DFT results

Calculations on Cu2BeSnTe4 (I-4) with r²SCAN+rVV10, averaged at 300 K yield a mean hole effective mass m_h* of 0.42 m_0.
With r²SCAN+rVV10, averaged at 300 K, we obtain for Tl3TaSe2S2 (P-421m) a mean hole effective mass m_h* of 1.21 m_0.
With r²SCAN, averaged at 300 K, over all directions, we obtain for ZnBeSi2N4 (I-4) a mean hole effective mass m_h* of 2.19 m_0.
Calculations on KLiSi2O5 (P2_1) with r²SCAN+rVV10, averaged at 300 K yield a mean hole effective mass m_h* of 16.60 m_0.
Calculations on MgZnSi2P4 (I-4) with r²SCAN+rVV10, averaged at 300 K yield a mean hole effective mass m_h* of 0.53 m_0.
With r²SCAN+rVV10, averaged at 300 K, we obtain for ZnAl2O4 spinel a mean hole effective mass m_h* of 1.81 m_0.
With r²SCAN, averaged at 300 K, over all directions, we obtain for PbNd2Si2S8 (Cc) a mean hole effective mass m_h* of 2.40 m_0.
With r²SCAN, averaged at 300 K, over all directions, we obtain for Sn2O3 (R-3) a mean hole effective mass m_h* of 0.82 m_0.
With r²SCAN+rVV10, averaged at 300 K, we obtain for CsGaS2-mC16 (C2/c) a mean hole effective mass m_h* of 2.74 m_0.
With r²SCAN, averaged at 300 K, over all directions, we obtain for TiGeO3 (R-3) a mean hole effective mass m_h* of 0.61 m_0.
With r²SCAN, averaged at 300 K, over all directions, we obtain for Ga4GeS4 (Pa-3) a mean hole effective mass m_h* of 1.03 m_0.
Calculations on Sr2NdRuO6 (C2/m) with r²SCAN+rVV10, without spin-orbit coupling, averaged at 300 K, over all directions yield a mean hole effective mass m_h* of 4.96 m_0.